Computed values

the reaction Al(N(CH3)2)3* + TiCl4* → Al(N(CH3)2)3Cl* + TiCl3* on Al-terminated Al3Ti(110) | rev-vdW-DF2 | Ti-Cl distance in the transition state (breaking bond) 3.15 Å | Al-Cl distance in the transition state (forming bond) 2.82 Å | magnitude of the transition state's imaginary frequency (rigid slab) 136 cm-1 | net Bader charge on the adsorbate in the transition state -2.22 e | zero-point correction to the forward barrier 0.00 eV
the reaction Ti(N(CH3)2)Cl* → Ti(N(CH3)2)* + Cl* on Si-terminated C49-TiSi2(021) (axes a < c < b) | rev-vdW-DF2 | Ti-Cl distance in the transition state (breaking bond) 3.12 Å | magnitude of the transition state's imaginary frequency (rigid slab) 59 cm-1 | net Bader charge on the adsorbate in the transition state 0.26 e | zero-point correction to the forward barrier -0.05 eV